crystal, system, functional, remark, "polymorph energy of the bulk from which the slab was cut, measured from the monoclinic (P21/c) bulk [meV per cation]"
vacuum-separated HfO2 (010) slab containing 4 cation planes and constructed from the antipolar orthorhombic structure (space group Pbca), "indices defined for lattice constants 10.0, 5.2, 5.0 Å, nothing adsorbed", r2SCAN on r2SCAN+rVV10 geometries, not checked against measurements, 44.1
"free-standing ZrO2 slab (parent phase: non-polar orthorhombic Pbcn, orientation: (100), cation layers: 8)", "indices defined for lattice constants 5.0, 5.6, 5.2 Å, nothing adsorbed", PBEsol on r2SCAN+rVV10 geometries, not checked against measurements, 159.5